At the r²SCAN level, the (111) BaIr2Be2 surface (No. 70) shows a vacuum work function of 2.56 eV.
According to Boltzmann equation in PET-MAD, on a structure that the potential relaxed and DFT didn't, KYHf2N4 (No. 166) (temperature: 300) has a mean LTC at 300 K (phonon Boltzmann equation, machine-learned force field) of 10.21 W m⁻¹ K⁻¹, a MLIP-BTE lattice thermal conductivity κ_L in the best-conducting direction at 300 K of 13.74 W m⁻¹ K⁻¹, a lowest directional lattice thermal conductivity at 300 K from the Boltzmann transport equation with a machine-learning interatomic potential of 3.15 W m⁻¹ K⁻¹, a ratio of κ_L along the most conductive direction to that along the least conductive at 300 K (Boltzmann transport, ML interatomic potential) of 4.36, an orientation-averaged phonon thermal conductivity at 300 K excluding phonon-isotope scattering (BTE with MLIP force constants) of 10.38 W m⁻¹ K⁻¹ and a mean relative phonon linewidth at 300 K (BTE, machine-learning potential) of 1.46 %.
At the Boltzmann equation in r2SCAN+U level, VO (No. 194) (temperature: 300) shows an average phonon linewidth-to-frequency ratio at 300 K from the Boltzmann transport equation with r2SCAN+U of 0.70 % and a proportion of κ_lat due to intermode phonon tunnelling at 300 K (Boltzmann transport, r²SCAN+U) of 0.00 %.
According to r2SCAN+rVV10, BaSr3Zn4Sn19 (No. 160) has a shear elastic modulus of 19 GPa and a modulus of elasticity of 50 GPa.
At the r²SCAN level, LuAgMgTe3 (R3m) shows a volume of 29.7 A^3/atom.
At the r²SCAN level, the (121) surface of LaCrO3 (Pnma) shows a γ_surf of 1.47 J/m^2.
At the r2SCAN+rVV10 level, ScSnSe3 (No. 162) shows a lightest principal electron mass of 0.75 m_0, an electron effective mass in the heaviest direction of 0.87 m_0, a CB to CB+1 separation ΔE at the CBM k-point of 1.25 eV, a smallest splitting between the lowest and next conduction bands near the conduction band minimum of 1.10 eV, a splitting between the spin-up and spin-down conduction band minima of 0.00 eV and a smallest principal effective mass of holes of 0.98 m_0.
At the a model fitted to full electron-phonon transport (PBEsol, on bands fitted to HSE06's, with spin-orbit coupling) level, ZnBeTe2 (I-42d) (carriers: holes) shows a peak directionally averaged thermoelectric power factor for holes, predicted by a model fit to full matrix elements of 17 μW/(cm K²).
According to a fit to the RPA's screening (on r2SCAN's bands), InSi2P (No. 31) has an inverse screening length of 1.21 Å⁻¹.
At the r²SCAN level, NaCuO (No. 67) shows an E_form of -1.04 eV atom⁻¹.
According to r²SCAN, Ho2AgIn3 (No. 156) has an E_form of -0.55 eV atom⁻¹.
At the r2SCAN+U level, BaCu6O4 (No. 60) shows a magnetization M of 0.00 μB/atom.